Computed values

At the r2SCAN level, CsCl-type TmMg (210) shows a work function of 3.4 eV. At the r2SCAN+rVV10 level, Ba2ThC6 (100) (No. 15) shows a work function of 3.6 eV. According to PBE, TlCu2S2 (001) (No. 139) has a work function of 3.6 eV. According to r2SCAN+rVV10, KPdTe (100) (No. 129) has a work function of 3.1 eV. According to r2SCAN, NiSi3P (0001) (No. 164) (spin-restricted) has a work function of 5.4 eV. According to r2SCAN, the (112) surface of NaGa4 (I4/mmm) has a work function of 3.9 eV. According to PBE, the (001) surface of CsNi2Si2 (I4/mmm) (no spin) has a work function of 1.2 eV. According to PBE, AcRu2Si2 (001) (No. 139) has a work function of 1.9 eV. At the r2SCAN level, La2ThGe2 (100) (No. 127) shows a work function of 3.0 eV. According to r2SCAN, Li2Ac3Rh7 (0001) (No. 194) has a work function of 2.3 eV. According to r2SCAN, KPdPb (010) (No. 62) has a work function of 2.7 eV. At the r2SCAN level, Ba2Pd6Cd (0001) (No. 166) shows a work function of 2.3 eV. At the r2SCAN level, AcIrSi (110) (No. 109) shows a work function of 3.2 eV. According to r2SCAN, MoAl12 (100) (No. 204) has a work function of 4.1 eV. According to PBE, the (001) surface of ThGa (I41/amd) has a work function of 2.7 eV. At the r2SCAN level, Ba5NiPd3Cu (010) (No. 36) (spin-restricted) shows a work function of 2.0 eV. At the r2SCAN+rVV10 level, ThGeTe (001) (No. 139) shows a work function of 5.0 eV. At the PBE level, TlS (100) (No. 225) shows a work function of 4.8 eV. At the PBE level, SrAgSn (101) (No. 62) shows a work function of 2.8 eV. According to PBEsol, Ag10HgSb (001) (No. 5) has a work function of 4.3 eV. At the r2SCAN level, the (110) surface of MgCuSn (F-43m) shows a work function of 4.3 eV. According to r2SCAN+rVV10, the (110) surface of Tl2PdSe2 (Cmmm) has a work function of 4.1 eV. According to PBE, NaCl-type SnAs (100) has a work function of 4.3 eV. According to r2SCAN, PdPtGe (111) (No. 62) has a work function of 4.8 eV. At the r2SCAN level, Ba2RhPt2 (010) (No. 64) shows a work function of 2.1 eV. According to PBE, the (100) surface of ZrTiAs (P4/nmm) has a work function of 3.7 eV. At the PBE level, CsCu2S2 (103) (No. 139) shows a work function of 4.0 eV. According to r2SCAN, BaTh3Au2 (110) (No. 123) has a work function of 3.1 eV. According to r2SCAN+rVV10, LiRuGa2 (110) (No. 225) has a work function of 4.4 eV. According to r2SCAN+rVV10, CsCl-type YbPd (110) has a work function of 3.2 eV. According to r2SCAN, DyCoSi3 (11-20) (No. 187) (spin-restricted) has a work function of 4.0 eV. According to r2SCAN, Li2PdPb (110) (No. 216) has a work function of 3.9 eV.